Calculated properties

With r2SCAN, we obtain for Ti4NbAl3 [P4/mmm] an interband contribution to ε2 at 3 eV of 18 and an interband contribution to ε2 at 5 eV of 8.3.

Calculations on Sc8CN3 [R-3m] with r2SCAN yield an interband contribution to ε2 at 0.5 eV of 14, an interband contribution to ε2 at 0.75 eV of 14, an interband contribution to ε2 at 1 eV of 14, an interband contribution to ε2 at 1.25 eV of 19, an interband contribution to ε2 at 1.5 eV of 15 and an interband contribution to ε2 at 2 eV of 7.9.

Calculations on tetragonal Y2NbPd9 [P4/mmm] with r2SCAN yield an interband contribution to ε2 at 3 eV of 26 and an interband contribution to ε2 at 5 eV of 8.8.

With r2SCAN, we obtain for cubic Hf3ZrC4 [Pm-3m] an interband contribution to ε2 at 3 eV of 10 and an interband contribution to ε2 at 5 eV of 8.8.

Calculations on tetragonal Ir2NbGa [P4/mmm] with r2SCAN yield an interband contribution to ε2 at 3 eV of 19 and an interband contribution to ε2 at 5 eV of 12.

With r2SCAN, we obtain for tetragonal LaMg6Ga2 [P4/mmm] an interband contribution to ε2 at 3 eV of 8.8 and an interband contribution to ε2 at 5 eV of 3.4.

Calculations on orthorhombic Nb2IrB2 [Immm] with r2SCAN yield an interband contribution to ε2 at 3 eV of 17 and an interband contribution to ε2 at 5 eV of 13.

Calculations on trigonal LaScPd2Ge2 [P-3m1] with r2SCAN yield an interband contribution to ε2 at 0.5 eV of 24, an interband contribution to ε2 at 0.75 eV of 28, an interband contribution to ε2 at 1 eV of 19, an interband contribution to ε2 at 1.25 eV of 12, an interband contribution to ε2 at 1.5 eV of 11 and an interband contribution to ε2 at 2 eV of 11.

With r2SCAN, we obtain for MgPt6Sb [P4/mmm] an interband contribution to ε2 at 3 eV of 19 and an interband contribution to ε2 at 5 eV of 7.9.

With r2SCAN, we obtain for monoclinic BaPd3Si2 [C2/m] an interband contribution to ε2 at 0.5 eV of 82, an interband contribution to ε2 at 0.75 eV of 57, an interband contribution to ε2 at 1 eV of 39, an interband contribution to ε2 at 1.25 eV of 29, an interband contribution to ε2 at 1.5 eV of 21 and an interband contribution to ε2 at 2 eV of 11.

With r2SCAN, we obtain for orthorhombic La5N4F [Immm] an interband contribution to ε2 at 0.5 eV of 29, an interband contribution to ε2 at 0.75 eV of 6.4, an interband contribution to ε2 at 1 eV of 2.6, an interband contribution to ε2 at 1.25 eV of 1.2, an interband contribution to ε2 at 1.5 eV of 0.67 and an interband contribution to ε2 at 2 eV of 0.75.

Calculations on tetragonal Y3TaPt12 [P4/mmm] with r2SCAN yield an interband contribution to ε2 at 3 eV of 22 and an interband contribution to ε2 at 5 eV of 10.